Calculated properties

Calculations on the (10-10) surface of Sc2Rh3Ga (space group P-3m1) (11.4 Å film) with r²SCAN+SOC yield a calculated band gap of 0.0 eV.

With HSE06, we obtain for the triclinic LaSeO3F (010) surface (space group P-1, No. 2) (13.4 Å thin film) a calculated smallest direct gap of 5.683 eV.

With r2SCAN, we obtain for orthorhombic Pd2Au5Zn (space group Pbam, No. 55) a density of states within about 0.4 eV of the Fermi level of 0.262 states/eV per atom.

Calculations on the point defect P_C in hexagonal Hf4C2AsTe (space group P-6m2, No. 187) (1 out of 8) with HSE06 yield a density of states within about 0.4 eV of the Fermi level of 0.214 states/eV per atom.

Calculations on a neutral Se-on-S antisite (next to 3 Ta) in HfTaS2Se2 (space group P3m1) (24-atom cell, from the pure elements) with r²SCAN+D3(BJ) yield a formation energy of 0.4 eV.

Calculations on a sheet of Sn5S2Se8 (space group C2/m) (2 layers) with rev-vdW-DF2 yield an ionization potential of 6.2 eV.

With WC, we obtain for tetragonal MgPd2Cu (space group P4/mmm, No. 123) a density of states within about 0.4 eV of the Fermi level of 0.275 states/eV per atom.

Calculations on a neutral Al vacancy (site 1 of 4) in In3GaAl4As8 (space group Pm) (32-atom cell) with r2SCAN (remark: doubtful: the moment doesn't fit the electron count, so bands are partly filled on this k-mesh) yield a net spin moment of the cell of 1.111 μB and a largest spin moment on one atom of 0.364 μB.

With HSEsol, we obtain for the monoclinic Cs2Li3At5 (010) surface (space group C2/m, No. 12) (9.6 Å thin film) an electron affinity of 2.2 eV.

Calculations on the trigonal BaZn2Bi2 (10-11) surface (space group P-3m1, No. 164) (10.8 Å thin film) with HSE06 yield a calculated band gap of 0.5 eV.

With PBEsol, we obtain for the neutral point defect V_Pb in tetragonal PbOsO3 (space group I4_1/amd, No. 141) (supercell of 40 atoms) a density of states within about 0.4 eV of the Fermi level of 0.556 states/eV per atom.

Calculations on the point defect Nb_Zr in cubic ScZrF6 (space group Fm-3m, No. 225) (1 out of 4) with r2SCAN yield a density of states within about 0.4 eV of the Fermi level of 0.630 states/eV per atom.

With SevenNet-l3i5 (machine-learned potential), we obtain for tetragonal VW3Cr4 (space group P4/mmm, No. 123) a shear modulus (Hill average) of 77.12 GPa, a Young's modulus (Hill average) of 212.7 GPa, an elastic constant C11 of 379.3 GPa, an elastic constant C12 of 255.7 GPa, an elastic constant C13 of 252.1 GPa and an elastic constant C33 of 360.1 GPa.

With HSE06, we obtain for the point defect Se_Te in cubic CuSbTe (space group P2_13, No. 198) (1 out of 8) (remark: doubtful: it includes the strain energy of another functional's geometry) a substitution energy of -0.2 eV.

With EAM (force field), we obtain for tetragonal Au5Ag4Al (space group P4/mmm, No. 123) (remark: doubtful: it relaxed to a cell whose proportions differ from the given one's by over 8%) a lowest optical phonon at the zone centre (negative if imaginary) of 26.73 cm⁻¹.

Calculations on the tetragonal Ta8Ru (110) surface (space group I4/mmm, No. 139) (13.8 Å thin film) with MS-B86bl yield a work function of 4.7 eV.

With MACE-MPA-0 (machine-learned potential), we obtain for monoclinic La6GeTe5 (space group C2/m, No. 12) a bulk modulus of 52 GPa.

With rVV10, we obtain for a (10-10) film of Sc3RuPt2 (about 12 Å thick ({211} on the underlying cubic axes)) a density of states within about 0.2 eV of the Fermi level of 0.531 states/eV per atom.

Calculations on Zr2V3Al (space group R-3m) with PBEsol yield a bulk modulus of 141 GPa.

Calculations on a (110) film of SrMnZrN3 (about 9 Å thick (on the ordered crystal's own axes), with Pb for the outermost Sr) with HISS yield a net magnetic moment of 0.4 μB per atom.

With PBEsol+DMFT, we obtain for a sheet of Sn2WMo2S10 (space group Cm) (1 layer) a calculated band gap of 0.2 eV.

With HLE17, we obtain for Pb4Cd3SnSe8 (space group Pm) a calculated widest gap near the Fermi level of 0.889 eV and a calculated gap between filled and empty levels of 0.889 eV.

With r2SCAN, we obtain for the tetragonal SrCuGe (110) surface (space group I4_1md, No. 109) (6.1 Å thin film) a work function of 3.4 eV.

Calculations on monoclinic Ba2C2Cl (space group C2/c, No. 15) with LDA (remark: doubtful: it includes the strain energy of another functional's geometry) yield a formation energy of -0.8 eV per atom.

Calculations on the point defect Zn_Bi in cubic Fr2AgBiCl6 (space group Fm-3m, No. 225) (1 out of 4) with HSE06 yield a calculated widest gap near the Fermi level of 2.671 eV and a calculated gap between filled and empty levels of 0.000 eV.

Calculations on the neutral point defect V_Si (site 8 of 12) in rhombohedral SnGeSi12 (space group R3m, No. 160) (56-atom cell, μi = μi(pure element)) with SCAN (remark: doubtful: it includes the strain energy of another functional's geometry) yield a formation energy of 3.4 eV.

With PBE0, we obtain for tetragonal Sr6CSeCl6 (space group P4/mmm, No. 123) a calculated widest gap near the Fermi level of 0.683 eV and a calculated gap between filled and empty levels of 0.683 eV.

With PBEsol, we obtain for the γ-SrRh2As2 (101) surface (7.6 Å thin film) a surface energy of 0.9 J/m².

Calculations on the point defect Sb_Mn in τ-MnAl (space group P4/mmm, No. 123) (1 out of 16) with r2SCAN yield a density of states within about 0.4 eV of the Fermi level of 0.519 states/eV per atom, a spin polarisation near the Fermi level of -29.68 % and a largest spin moment on one atom of 3.222 μB.

With r2SCAN, we obtain for the point defect Hg_Zn in ZrCuSiAs-type LaZnAsO (1 out of 8) a lattice constant a of 4.110 Å, a lattice constant c of 9.130 Å, a mean distance from the doped site to its 8 nearest neighbours of 2.816 Å and a change in volume per atom of 1.240 %.

Calculations on In substituting for Ge (site 1 of 3) in SnGe7 (space group R3) (1 in 28) with r²SCAN+SOC (remark: doubtful: it includes the strain energy of another functional's geometry) yield a substitution energy of 0.3 eV.

With r²SCAN+SOC, we obtain for the point defect Sr_Ba in tetragonal BaPt2Zn2 (space group I4/mmm, No. 139) (1 out of 5) a density of states within about 0.4 eV of the Fermi level of 0.367 states/eV per atom.